Simulation summary

Q: What does DD-r2SCANH give for Al3VO7 (space group C2)?
A: The minimum direct energy gap less the fundamental gap with the dielectric-dependent hybrid DD-r²SCANH is 0.00 eV.

Task: estimate the DD-r2SCANH with spin-orbit coupling result for β-Ag3VO4.
Answer: minimum direct energy gap less the fundamental gap with the dielectric-dependent hybrid DD-r²SCANH 0.33 eV

Task: estimate the DD-r2SCANH with spin-orbit coupling result for YPO4 (space group No. 88).
Answer: minimum direct energy gap less the fundamental gap with the dielectric-dependent hybrid DD-r²SCANH 0.04 eV

Q: What does DD-r2SCANH give for CaC2 (space group No. 3)?
A: The minimum direct energy gap less the fundamental gap with the dielectric-dependent hybrid DD-r²SCANH is 0.13 eV.

Q: What does DD-r2SCANH with spin-orbit coupling give for ScAsO4 (space group No. 13)?
A: The minimum direct energy gap less the fundamental gap with the dielectric-dependent hybrid DD-r²SCANH is 0.47 eV.

Task: estimate the DD-r2SCANH with spin-orbit coupling result for TlGaSe2 (space group No. 140).
Answer: minimum direct energy gap less the fundamental gap with the dielectric-dependent hybrid DD-r²SCANH 0.00 eV

Task: estimate the DD-r2SCANH result for CaTi2O4-type MgAl2O4.
Answer: minimum direct energy gap less the fundamental gap with the dielectric-dependent hybrid DD-r²SCANH 0.00 eV

Q: What does DD-r2SCANH with spin-orbit coupling give for Co2Sn3Te3 (space group No. 148)?
A: The minimum direct energy gap less the fundamental gap with the dielectric-dependent hybrid DD-r²SCANH is 0.03 eV.